DFT results

Compound, Space group, System, Theory, Result, experiment
L12 FePd3, "Pm-3m, no. 221", -, HSE06, density of states within about 0.4 eV of the Fermi energy 0.376 states/eV per atom; spin polarization ratio near the Fermi energy -35.33 %; highest spin moment of any atom 3.844 μB, "ordered moment 3 μB (for Fe, atomically ordered, neutron diffraction)"
Sn2Cd3SeTe4, "I4/mmm, no. 139", -, TPSS, density of states within about 0.4 eV of the Fermi energy 0.206 states/eV per atom, -
VTa3NbC5, "R3m, no. 160", "neutral Ta vacancy (site 2 of 3), 40-atom cell", r2SCAN, density of states within about 0.4 eV of the Fermi energy 0.316 states/eV per atom, -
CoNiCu2, "R3m, no. 160", -, optB88-vdW, density of states within about 0.4 eV of the Fermi energy 0.877 states/eV per atom; spin polarization ratio near the Fermi energy -56.44 %; highest spin moment of any atom 1.567 μB, -